Computed values

Q: What does r²SCAN give for Pb2ScTaO6 (Pmm2)?
A: The average volume per atom is 13.8 Å³ per atom.

Task: estimate the r2SCAN+D3(BJ) result for Sb2SSe2 (C2/m) (at 0.5 GPa).
Answer: average volume per atom 26.6 Å³ per atom